Computed values

Crystal & Case & Theory & Remark & Interaction potential at an internuclear distance of 1 Å [eV] & Interaction potential at an internuclear distance of 1.1 Å [eV] & Interaction potential at an internuclear distance of 1.2 Å [eV] & Interaction potential at an internuclear distance of 1.3 Å [eV] & Interaction potential at an internuclear distance of 1.4 Å [eV] & Interaction potential at an internuclear distance of 1.5 Å [eV] \\
\hline
vanadium–bismuth neutral-atom pair in isolation & ΔE = E_pair − ΣE_atom, lowest electronic state identified & scalar-relativistic LDA & not checked against measurements; lacks spin-orbit coupling, which matters here & 194.0 & 129.1 & 86.15 & 56.60 & 36.62 & 23.47 \\